Computed values

Compound; Symmetry; Functional; Remark; Result
Ta4TiVFe2; P4/mmm; PBEsol; -; atomic volume 15 Å³ per atom
strontium hexafluoroplumbate; R-3; WC; doubtful: it includes the strain energy of another functional's geometry; ΔEf -2.7 eV/atom